First-principles data

We ran PBEsol+SOC on monoclinic Pb3SSe2 (P21/m, monoclinic) (remark: doubtful: the gap is so narrow that the bands may be crossed or inverted) and found that its computed bandgap energy is 0.05 eV.

When a neutral vacant Te site (Va_{Te}) (next to 1 Be) in orthorhombic BeCd2HgTe4 (Pmm2, orthorhombic) (relative to the pure elements, supercell of 32 atoms) is calculated with HSE (remark: doubtful: it includes the strain energy of another functional's geometry), the defect formation enthalpy ΔH_f is 2.13 eV.

We ran GGA-PBEsol on tetragonal HoVO4(110) (I41/amd, tetragonal) (5.0 Å slab) and found that its valence band maximum below the vacuum level is 6.54 eV.

When tetragonal IrPt8 (I4/mmm, tetragonal) is calculated with optB88-vdW, the electronic density of states near the Fermi level (within about 0.2 eV) is 1.886 states/eV per atom.